DFT results

tetragonal InGaN<sub>2</sub> (space group P-4m2, #115) by AM05 => volume 13.3 Å³/atom